Simulation summary

CH3Cl adsorbed on Mo(110) by detailed balance with unit sticking on optB88-vdW//rev-vdW-DF2 (remark: the same calculation in rev-vdW-DF2 missed its lab check on binding energies) → lg(k_des/s⁻¹) at T = 200 °C 8.4, lg(k_des/s⁻¹) at T = 300 °C 9.6, lg(k_des/s⁻¹) at T = 400 °C 10.3